Calculated properties

We ran HSEsol on SmAgO2 [R-3m] (remark: without LO-TO splitting) and found that its top optical phonon is 620 cm-1. When layered α-lithium aluminium oxide is calculated with r2SCANh (remark: without LO-TO splitting), the top optical phonon is 740 cm-1. When CuPt-ordered Ga0.5Al0.5As is calculated with r2SCANh (remark: without LO-TO splitting), the top optical phonon is 368 cm-1. When sodium metathioantimonite [C2/m, monoclinic] is calculated with r2SCAN+rVV10 (remark: without LO-TO splitting), the top optical phonon is 312 cm-1. When TiGe2O6 [C2/c, monoclinic] is calculated with r2SCANh (remark: without LO-TO splitting), the top optical phonon is 1004 cm-1. We ran r2SCAN on Na3CuO2 [P42/mnm] (remark: without LO-TO splitting) and found that its top optical phonon is 690 cm-1. We ran r2SCANh on HgTeO3 [P-1] (remark: without LO-TO splitting) and found that its top optical phonon is 749 cm-1. We ran r2SCAN0 on La2Si3O9 [P-1, triclinic] (remark: without LO-TO splitting) and found that its top optical phonon is 1084 cm-1.